Within r2SCAN+rVV10, SiTe3 in Pna21 is found to have a magnetic moment of 0.00 μB per atom.